{"formula": "wurtzite BeS", "sg": "P6_3mc, no. 186", "case": "P = 4 GPa", "xc": "PET-OMat-S (machine-learned potential)", "volume [A^3/atom]": 14.0}
{"formula": "Li2CdF6", "sg": "Fm-3m, no. 225", "xc": "WC", "volume [A^3/atom]": 13.2}
{"formula": "ZrPtNi4", "sg": "F-43m, no. 216", "case": "P = 2.5 GPa", "xc": "hybrid DFT (HSE06)", "volume [A^3/atom]": 12.5}
{"formula": "IrCu2", "sg": "P-3m1, no. 164", "xc": "DFT (r2SCAN)", "volume [A^3/atom]": 12.7}
{"formula": "SiGe", "sg": "R-3m, no. 166", "case": "biaxial ε∥ = -0.75%, (0001) plane", "xc": "MACE-MPA-0 (machine-learned potential)", "volume [A^3/atom]": 21.4}
{"formula": "Al3P2Sb", "sg": "I-4m2", "xc": "DFT (r2SCAN)", "volume [A^3/atom]": 23.2}
{"formula": "Zr3SnO8", "sg": "P-43m, no. 215", "xc": "PET-OMat-S (machine-learned potential)", "volume [A^3/atom]": 11.5}
{"formula": "BaSr2CaSe4", "sg": "P2/m, no. 10", "xc": "DFT-PBEsol", "volume [A^3/atom]": 30.1}
{"formula": "SiRu2O6", "sg": "P-31m", "xc": "SevenNet-l3i5 (machine-learned potential)", "volume [A^3/atom]": 9.4}
{"formula": "Zn3S2Te", "sg": "P3m1, no. 156", "xc": "Stillinger-Weber (force field)", "volume [A^3/atom]": 22.9}
{"formula": "MgCN2", "sg": "I-42d", "xc": "N12", "volume [A^3/atom]": 13.6}
{"formula": "HfTi2Te6", "sg": "P-31m, no. 162", "xc": "HSE06+D3(BJ)", "volume [A^3/atom]": 25.8}